Simulation summary

## Pb₂GeMgTe₄ (Cmmm), at a pressure of 2 GPa
DFT (r2SCAN) results
d_max from Pb to its first coordination shell: 3.109 Å
relative volume change: -4.031 %

## Pb6S2SeTe3 (Pmmm), -1.5% biaxial strain in the (001) plane
hybrid DFT (HSE06) results
d_max from Pb to its first coordination shell: 3.212 Å
strain perpendicular to the (001) plane: 1.020 %